1. La<sub>2</sub>SeF<sub>4</sub> (space group No. 136): DFT (r2SCAN) energy above hull 43 meV/atom, cohesive energy 5.97 eV/atom, density 6.16 g/cm³
2. Rb2KNpO4 (space group C2/m): DFT (r2SCAN) hole mass (along b) 6.0 m_e
3. CoMn(PO<sub>4</sub>)<sub>2</sub> (space group No. 1): r2SCAN+U shifted to the HSE06 gap calculated onset above band gap 0.13 eV, onset of direct absorption at 10 per μm 2.62 eV, direct absorption at 589 nm 0.00 per μm, efficiency of an ideal solar cell 0.5 μm thick by direct absorption 16.2 %
4. MgRhPuO6 (space group P-31c): r2SCAN shifted to the HSE06 gap refractive index at long wavelengths 2.76, electronic permittivity 7.62, refractive index at 589 nm 3.55, birefringence at long wavelengths 0.608, birefringence at 589 nm 0.955, onset of direct absorption at 1 per μm 1.95 eV